- α-BeO, V_O-Li_Be associate, lowest-energy structure taken separately for each charge: HSE06 (remark: not checked against measurements) trap level E_t − E_v (+1/0) 4.58 eV, ∂(ε(+1/0) − E_VBM)/∂P -18 meV/GPa, pressure coefficient of the depth of the (+1/0) charge transition level below the conduction band edge 68 meV/GPa
- HfZrO4 (Cmmm), Ag on Hf's site: r2SCAN with HSE06 band edges (remark: less sure for a partly filled d or f shell; the host's gap may be too narrow) trap level E_t − E_v (+1/0) 0.93 eV, trap depth E_c − E_t (+1/0) 4.37 eV, trap level E_t − E_v (0/−1) 1.18 eV, trap depth E_c − E_t (0/−1) 4.12 eV, trap level E_t − E_v (−1/−2) 1.88 eV, trap depth E_c − E_t (−1/−2) 3.42 eV
- alpha-Al2O3 (#167), Pb_Al defect, lowest-energy structure taken separately for each charge: HSE06 (remark: not checked against measurements) trap level E_t − E_v (+1/0) 4.17 eV, ∂(ε(+1/0) − E_VBM)/∂P 18 meV/GPa, pressure coefficient of the depth of the (+1/0) charge transition level below the conduction band edge 34 meV/GPa
- Zn interstitial in a-Na2Si2O5, most stable site in each amorphous cell, cell-averaged: PBEsol on r2SCAN geometries (remark: not checked against measurements; a learned potential made the glass) trap level E_t − E_v (+2/0) 2.48 eV